DFT results

We ran PET-MAD-S 1.6 (machine-learned potential) on CoNi3Ge2Si2 (Pm) (+4.5% biaxial strain in the (001) plane) and found that its volume is 12.9 Å³/atom.
When MgZnO2 (Pmmn) (+1.2% uniaxial strain along [001]) is calculated with r2SCAN, the volume is 9.6 Å³/atom.